Computed values

According to HISS, the Zn-vacancy pair (Zn_{In}–V_{In}) in bixbyite In2O3 (on In bonded to 6 O at 2.18 Å on average and In bonded to 6 O at 2.19 Å on average, magnetization 4 μB per cell at charge +2 and 3 μB per cell at charge +1) (remark: the same atoms are lower as another defect; the spin is unsure; such values missed their lab check) has a relaxation energy (charge +2, from the geometry of charge +1) of 1.17 eV, a Huang Rhys factor (charge +2, from the geometry of charge +1) of 37, an effective phonon energy (charge +2, along the +2/+1 configuration coordinate) of 28 meV, a relaxation energy (charge +1, from the geometry of charge +2) of 1.25 eV, a Huang Rhys factor (charge +1, from the geometry of charge +2) of 36 and an effective phonon energy (charge +1, along the +2/+1 configuration coordinate) of 31 meV.

According to r2SCAN+rVV10//rev-vdW-DF2, reaction of adsorbed Ni(tmeda)Cl2 with adsorbed AlH2 to give adsorbed Ni(tmeda)Cl and adsorbed AlH2Cl on Al-terminated Ni2Al3(10-11) (tmeda: tetramethylethylenediamine) (remark: this method puts whole depositions too far uphill) has a reaction energy (each species adsorbed separately) of -0.45 eV.

According to r²SCAN, a Mo dopant on a Ta site (Mo_{Ta}) in Ta4N5 (#87) has a Bader charge of Mo of 1.43 e, a magnetic moment of Mo of 0 μB, a relaxation volume of -0.7 Å³ and a shortest Mo-N distance of 2.12 Å.

According to transition-state theory on rev-vdW-DF2//r2SCAN+rVV10, the reaction O-AlMe(OiPr)* + H2O → O-Al(OH)(OiPr)* + CH4 (co-reactant's ligand exchange; following O-H* + AlMe2(OiPr) → O-AlMe(OiPr)* + CH4; the grafted Al is bonded to two O and one OH of the surface) on hydroxylated m-HfO2(001) surface with 7.6 nm⁻² of bridging OH (periodic cell with a 1.06 nm² cross section) (remark: r2SCAN+rVV10 missed its lab check on barriers; the barrier may be largely the molecule's release from another site) has a log10 of the rate of crossing the barrier in s⁻¹ (from the gas at 1 Torr, per free site, 200 °C) of 1.3, a log10 of the rate of crossing the barrier in s⁻¹ (from the gas at 1 Torr, per free site, 300 °C) of 1.5, a log10 of the rate of crossing the barrier in s⁻¹ (from the gas at 1 Torr, per free site, 400 °C) of 1.7, a log10 of the rate constant of crossing the barrier in s⁻¹ (from the adsorbed state, 100 °C) of -0.1, a log10 of the rate constant of crossing the barrier in s⁻¹ (from the adsorbed state, 200 °C) of 2.8 and a log10 of the rate constant of crossing the barrier in s⁻¹ (from the adsorbed state, 300 °C) of 4.6.

According to r2SCAN+rVV10, a surface Cu atom (bonded to 8 Cu, and to Si of the adsorbate; level with the adsorbate-free surface's top heavy atom) beside reacted SiCl4 (split into Cl3Si (on Cu) and Cl (on Cu)) on adsorbate-free Cu(100) (adsorbed at a surface density of 0.99 × 10¹⁴ per cm²) (remark: other products may be lower) has a shortest bond length Cu-Cu of 2.45 Å, a longest bond length Cu-Cu of 2.58 Å and a bond length Cu-Si (to the adsorbate) of 2.21 Å.

At the PBEsol on r2SCAN geometries level, an N vacancy (3.5 Å into the electrode from the electrode's outer plane that the polarization points towards; nearest its centre are Ti at 2.2 Å, Ti at 2.2 Å and Ti at 2.2 Å) in a stack of orthorhombic Hf0.5Zr0.5O2 capacitor with TiN(111) electrodes and an excess of 5.6 oxygen atoms per nm² (remark: atoms' shifts narrowly missed their lab check; one small model of the interface; the oxide has a head-to-head domain wall) shows an initial-state Ti 2p binding-energy shift caused by the defect (mean over 3 atoms 2.2 Å from the defect's centre, the lower in value of 2 sorts there) of -0.30 eV, an initial-state Ti 2p binding-energy shift caused by the defect (mean over 3 atoms 2.2 Å from the defect's centre, the higher in value of 2 sorts there) of -0.26 eV, an initial-state N 1s binding-energy shift caused by the defect (mean over 2 atoms 2.9 Å from the defect's centre) of 0.03 eV, an initial-state N 1s binding-energy shift caused by the defect (mean over 3 atoms 3.0 Å from the defect's centre, the lower in value of 2 sorts there) of -0.01 eV, an initial-state N 1s binding-energy shift caused by the defect (mean over 5 atoms 3.0 Å from the defect's centre, the higher in value of 2 sorts there) of 0.04 eV and an initial-state N 1s binding-energy shift caused by the defect (one atom 3.1 Å from the defect's centre) of 0.05 eV.

According to HSE, H interstitial near the o-HfO2(100)/a-SiO2 interface (within amorphous SiO2, 6.4 Å off interface 1, attached to 1 O in charge state q = +1, to 1 Si in charge state q = -1) (remark: one site in one model; a metastable level; the H stays a proton, with its electrons on the stack's own atoms; this method missed its lab check; includes rebonding) has a vertical level above valence band of orthorhombic HfO2 (charge 0 to +1) of 1.04 eV, a relaxation energy after the vertical transition (charge 0 to +1) of 3.67 eV and a mass-weighted displacement ΔQ between the charge states (+1/0) of 9.0 amu^½ Å.

According to HSE06-D3(BJ)//r2SCAN+rVV10, the reaction Hf(acac)2* + F* + Hacac(g) → Hf(acac)3* + HF(g) at a top Hf atom (originally bonded to 6 F; already out on the surface, 6.3 Å from its lattice site) on fluorinated monoclinic HfO2(-111) surface at a F coverage of 18.3 nm⁻² (on a reconstructed surface, cell area 1.31 nm²) (remark: not checked against measurements; crowded by its periodic images; the surface has many rebuilt forms, and lower ones may exist; the surface is metastable, as it has a lower form) has a reaction energy of the ligand's uptake of -0.15 eV.

According to r2SCAN+rVV10, zinc blende Al0.67Sc0.33N co-doped with 4.17% Ca and 4.17% Ti on the cation sites (fully relaxed, single Al28Sc16Ti2Ca2N48 SQS) (remark: not checked against measurements) has an energy relative to the wurtzite phase of 120.7 meV per formula unit.

According to RPBE, a single Au adatom on Ta(110) under 3% of biaxial tension (remark: not checked against measurements) has a hopping diffusion barrier in the easiest direction of 0.328 eV.

At the B2GP-PLYP-D3(BJ)//ωB97X-D3(BJ) level, the gas-phase dissociative ionization e⁻ + TeH(OtBu) → Te(OtBu) + H⁺ + 2 e⁻ (remark: not checked against measurements) shows a thermochemical threshold energy at 0 K of 16.08 eV.

At the r²SCAN level, a Bi dopant on a Ta site (Bi_{Ta}) in TaB2 (#191) (remark: not checked against measurements; the ideal crystal is unstable in this method) shows a solution energy (against bulk Bi and bulk Ta) of 8.94 eV.